Compound	Symmetry	System	Theory	Result
orthorhombic TaVGa<sub>2</sub>	Amm2	(001) in-plane biaxial strain of -0.8%	WC	density of electronic states g(E) within roughly 0.2 eV on either side of the Fermi level 0.351 states/eV per atom; mean carrier speed at the Fermi energy 3.582 10⁵ m/s
tetragonal Ni<sub>5</sub>SbTe<sub>2</sub>	I4/mmm	at 8 GPa	DFT-HSE06	density of electronic states g(E) within roughly 0.2 eV on either side of the Fermi level 0.423 states/eV per atom
orthorhombic WP<sub>2</sub>	Immm	constrained to the TaP<sub>2</sub> lattice	DFT-HSE06	density of electronic states g(E) within roughly 0.2 eV on either side of the Fermi level 0.428 states/eV per atom
hexagonal BaMgAu	P-6m2	-	DFT-HSE06	density of electronic states g(E) within roughly 0.2 eV on either side of the Fermi level 0.559 states/eV per atom; mean carrier speed at the Fermi energy 5.811 10⁵ m/s
cubic NbV<sub>2</sub>	Fd-3m	-	DFT-r2SCAN	density of electronic states g(E) within roughly 0.2 eV on either side of the Fermi level 1.513 states/eV per atom; ħω_p (directional average) 3.201 eV; orientationally averaged ρλ figure of merit 9.347 10⁻¹⁶ Ω m²
Rh2FeAl	P4/mmm	-	v2-sregTM	density of electronic states g(E) within roughly 0.2 eV on either side of the Fermi level 0.514 states/eV per atom; mean carrier speed at the Fermi energy 2.880 10⁵ m/s; spin polarization near the Fermi level -66.01 %; largest local spin magnetic moment μ<sub>spin</sub> 3.141 μB
tetragonal Hf<sub>4</sub>PtRh	P4/mmm	-	DFT (LDA)	density of electronic states g(E) within roughly 0.2 eV on either side of the Fermi level 0.702 states/eV per atom
tetragonal SrCo<sub>2</sub>Pb<sub>2</sub>	I4/mmm	constrained to the SrCo<sub>2</sub>Sn<sub>2</sub> lattice	DFT-HSE06	density of electronic states g(E) within roughly 0.2 eV on either side of the Fermi level 0.244 states/eV per atom